Computed values

TPSSh gives Sr2CaMgCl8 in Immm, #71 (remark: doubtful: it includes the strain energy of another functional's geometry) an energy relative to the composition-weighted average of SrCaCl4 and SrMgCl4 in their Cmmm forms of 1.904 meV/atom.